Calculated properties

DFT (r2SCAN) gives ZnTi4N5 (I4/m) a least plasma energy over polarisations of 3.93 eV, a ratio of the second-greatest to the greatest of the three principal plasma energies of 0.62, a share of sunlight that a flat surface absorbs of 46 %, a transmittance of daylight through a film 10 nm thick of 67 %, a plasmonic quality −ε1/ε2 at 633 nm of 0.44 and a reflectance at 633 nm of 44 %. DFT (r2SCAN) predicts that Y6SbS6 (R-3, #148) has a least plasma energy over polarisations of 3.59 eV, a ratio of the second-greatest to the greatest of the three principal plasma energies of 1, a share of sunlight that a flat surface absorbs of 57 %, a transmittance of daylight through a film 200 nm thick of 19 %, a plasmonic quality −ε1/ε2 at 555 nm of 0.00 and a reflectance at 555 nm of 10 %. DFT (r2SCAN) predicts that W2MoO7F2 (C2) has a least plasma energy over polarisations of 3.94 eV, a ratio of the second-greatest to the greatest of the three principal plasma energies of 0.91, a share of sunlight that a flat surface absorbs of 47 %, a transmittance of daylight through a film 200 nm thick of 12 %, a plasmonic quality −ε1/ε2 at 555 nm of 0.00 and a reflectance at 555 nm of 11 %. DFT (r2SCAN) gives Sr7LaTa6V2O24 (R32, #155) (wavelength: 555, thickness: 200) a least plasma energy over polarisations of 2.16 eV, a ratio of the second-greatest to the greatest of the three principal plasma energies of 1, a width of the clear window above the lowest plasmon of 0.05 eV, a reflectance at 555 nm of 10 %, a plasmonic quality −ε1/ε2 at 555 nm of 0.00 and a lightness L* of 41. r²SCAN+rVV10 gives GaHfNI (Cmcm) a least plasma energy over polarisations of 0.01 eV, a ratio of the second-greatest to the greatest of the three principal plasma energies of 0.97, a share of sunlight that a flat surface absorbs of 51 %, a transmittance of daylight through a film 10 nm thick of 75 %, a plasmonic quality −ε1/ε2 at 633 nm of 0.00 and a reflectance at 633 nm of 46 %. DFT-PBEsol gives RhPdAl2 (Fm-3m, #225) (wavelength: 633, thickness: 10) a least plasma energy over polarisations of 6.71 eV, a ratio of the second-greatest to the greatest of the three principal plasma energies of 1, a reflectance at 633 nm of 49 %, a plasmonic quality −ε1/ε2 at 633 nm of 0.47, a lightness L* of 68 and a redness a* of 7. r²SCAN+rVV10 gives Li5MgPd3GeSb2 (Imm2, #44) a least plasma energy over polarisations of 4.66 eV, a ratio of the second-greatest to the greatest of the three principal plasma energies of 0.98, a share of sunlight that a flat surface absorbs of 39 %, a transmittance of daylight through a film 10 nm thick of 82 %, a plasmonic quality −ε1/ε2 at 633 nm of 1.26 and a reflectance at 633 nm of 54 %. DFT (r2SCAN) gives Ge4MoReN8 (Pmma, #51) a least plasma energy over polarisations of 0.07 eV, a ratio of the second-greatest to the greatest of the three principal plasma energies of 0.65, a share of sunlight that a flat surface absorbs of 75 %, a transmittance of daylight through a film 200 nm thick of 13 %, a plasmonic quality −ε1/ε2 at 555 nm of 0.00 and a reflectance at 555 nm of 24 %.